Calculated properties

According to r2SCAN, MgHg2SSe2 [Cmc21, #36] has a formation energy of -0.67 eV/atom. At the HSE06 level, ZnAlGaSe4 [Imma] shows a formation energy of -0.80 eV/atom. According to MACE-MPA-0 (machine-learned potential), Hf4Ir3Cu [I4/mmm, #139] has a formation energy of -0.76 eV/atom. According to MACE-MPA-0 (machine-learned potential), HfCoAl2 [Cmcm, #63] has a formation energy of -0.56 eV/atom. According to HSE06, La2ZnSi [P21/m, #11] (remark: doubtful: it includes the strain energy of another functional's geometry) has a formation energy of -0.58 eV/atom. According to BEEF-vdW, InHf5N4 [C2/m, #12] has a formation energy of -0.77 eV/atom. At the r2SCAN level, Ba2CaAg2S4 [C2/m, #12] shows a formation energy of -1.66 eV/atom. According to HSE06, In3AlGa2As3Sb3 [P31m, #157] has a formation energy of -0.32 eV/atom. According to HSE06, SnHgS2 [P-1, #2] (remark: doubtful: it includes the strain energy of another functional's geometry) has a formation energy of -0.23 eV/atom. At the MACE-MPA-0 (machine-learned potential) level, Mn4Co3Ni [Fmm2, #42] shows a formation energy of -0.01 eV/atom. At the PET-OMAD-S (machine-learned potential) level, Y2VIr3 [R-3m, #166] shows a formation energy of -0.77 eV/atom. According to PET-OMat-S (machine-learned potential), Ta2AlC MAX phase has a formation energy of -0.56 eV/atom. According to SevenNet-0 (machine-learned potential), Fe6Co4PdNi [P4mm, #99] (remark: doubtful: it relaxed to a cell whose proportions differ from the given one's by over 8%) has a formation energy of -0.04 eV/atom. At the r2SCAN level, Sc4HfN5 [Immm, #71] shows a formation energy of -2.20 eV/atom. At the rVV10 level, HfPtSe3Te [Cm, #8] shows a formation energy of -0.69 eV/atom. At the r2SCAN level, NbCrS5 [P21/m, #11] (remark: doubtful: it includes the strain energy of another functional's geometry) shows a formation energy of -0.94 eV/atom. According to MACE-MPA-0 (machine-learned potential), MgPbSSe [P2/m, #10] has a formation energy of -0.89 eV/atom. At the PBEsol level, CaRhZn [Pnma] shows a formation energy of -0.40 eV/atom. At the optB86b-vdW level, ordered PbS0.5Se0.5 [I41/amd, #141] (remark: doubtful: it includes the strain energy of another functional's geometry) shows a formation energy of -0.63 eV/atom. According to HSE06+D3(BJ), TaMo3Se2S4Te2 [Cm] (remark: doubtful: it includes the strain energy of another functional's geometry) has a formation energy of -0.81 eV/atom. According to PBEsol, Cd5HgTe6 [P31m] has a formation energy of -0.33 eV/atom. According to PBEsol, TaFeGe [P-62m, #189] has a formation energy of -0.37 eV/atom. According to HSE06, Bi4SO3Te2 [C222] (remark: doubtful: it includes the strain energy of another functional's geometry) has a formation energy of -0.57 eV/atom. According to r²SCAN+rVV10, LaCoC2 [Cc, #9] has a formation energy of -0.37 eV/atom.